Crystal  Space group  System  Theory  Surface energy γ [J/m^2]
Li-Pt-Zn compound LiPtZn3  P213  (100) facet  r2SCAN meta-GGA  1.04